DFT results

B-site ordered inverse spinel diiron nickel tetraoxide (P4$_{1}$22), temperature: 300, grain: 20
functional: HSE
relative contribution of four-phonon processes to the scattering of heat-carrying modes at 300 K, from the Boltzmann transport equation with HSE06: 3.7 %
mean free path above which phonons carry half of the heat at 300 K (Boltzmann transport, HSE06): 219.6 nm

CuNi$_{6}$Ti (P4/mmm)
functional: G0W0@r2SCAN
G0W0 quasiparticle lifetime of electrons 2 eV above the Fermi level: 6.9 fs
hot-electron inelastic mean free path at 2 eV calculated with G0W0: 1.7 nm
hot-electron inelastic mean free path at 5 eV calculated with G0W0: 1.4 nm
G0W0 quasiparticle lifetime of holes 2 eV below the Fermi level: 2.4 fs
hot-hole inelastic mean free path λ$_{h}$ at 2 eV from one-shot GW: 0.4 nm

CsErSe₂ (R3̄m)
functional: HSEsol
formation energy from the elements: -1.96 eV per atom

CuGdKO$_{3}$ (C2/m)
functional: r2SCAN+U
theoretical density: 5.92 g/cm^3
formation energy with respect to competing phases: -16 meV/atom

La$_{2}$I$_{3}$Cl$_{3}$ (P$\bar{6}$)
functional: r²SCAN
formation energy from the elements: -2.26 eV per atom

TiCu$_{3}$CsSe$_{4}$ (P2)
functional: r²SCAN
theoretical density: 4.61 g/cm^3
formation energy with respect to competing phases: -24 meV/atom
cohesive energy: 3.90 eV per atom

Hg$_{4}$MgTe$_{5}$ (R3m)
functional: r2SCAN+rVV10
V/N: 34.5 Å³/atom

Zn$_{2}$TeS (I$\bar{4}$2d), temperature: 600, bands: hse06, carriers: electrons, doping: 19
functional: phonons at Γ and the response to a field (r2SCAN+rVV10)
relative permittivity ε$_{r}$ (static, AMSET input): 9.8
effective polar optical phonon energy: 34 meV